First-principles data

We ran r2SCAN+rVV10 with HSE06 band edges on R-3m GeSb2Te4(0001) on P63/mmc SrIn2P2(0001) and found that its valence-band offset (GeSb2Te4 minus SrIn2P2) is 0.0353 eV and its conduction-band offset (GeSb2Te4 minus SrIn2P2) is -0.740 eV.

We ran r2SCAN+rVV10 with HSE06 band edges on bismuth indate (110) (Pna21) deposited on Sr2ZnN2(001) (I4/mmm) and found that its valence-band offset (BiInO3 minus Sr2ZnN2) is -1.95 eV and its conduction-band offset (BiInO3 minus Sr2ZnN2) is 0.269 eV.

When I-42d CuAlS2(103) on I-42d CuInS2(103) is calculated with r2SCAN+rVV10 with HSE06 band edges, the valence-band offset (CuAlS2 minus CuInS2) is -0.329 eV and the conduction-band offset (CuAlS2 minus CuInS2) is 1.62 eV.

When Cs2P3(001) (Fmmm) deposited on calcium oxide (100) (Fm-3m) is calculated with r2SCAN+rVV10 with HSE06 band edges, the valence-band offset (Cs2P3 minus CaO) is 3.38 eV and the conduction-band offset (Cs2P3 minus CaO) is -0.539 eV.